At the SCAN0 level, VMgI4 (P2/m, monoclinic) shows a highest spin magnetic moment among all atomic sites of 2.700 μ_B. At the LAK level, FeLaSr2O6 (Fm-3m, cubic) (remark: not the ground state) shows a highest spin magnetic moment among all atomic sites of 2.841 μ_B.